According to r2SCAN+rVV10, a substrate-free HfO2 film with a thickness of 8 cation layers, cut parallel to the (110) plane of the polar Pca21 crystal (polar axis: c, surface substitution: one O by 2 F, substitutions per face: 2, cell area: 36 Å²) (remark: not checked against measurements) has a surface stress along the cell's 5.04 Å edge (positive if tensile) of -1.16 N/m, a surface stress perpendicular to the cell's 5.04 Å edge (positive if tensile) of -1.10 N/m and a magnitude of the shear surface stress along the cell's 5.04 Å edge of 0.01 N/m.
According to r2SCAN+rVV10, a substrate-free Hf0.5Zr0.5O2 film with a thickness of 8 cation layers, cut parallel to the (100) plane of the polar Pca21 crystal (clean slab, c as the polar axis, Hf layers alternating with Zr layers) (remark: not checked against measurements) has a surface stress along the cell's 5.04 Å edge (positive if tensile) of 1.15 N/m, a surface stress perpendicular to the cell's 5.04 Å edge (positive if tensile) of 0.97 N/m and a magnitude of the shear surface stress along the cell's 5.04 Å edge of 5.64 N/m.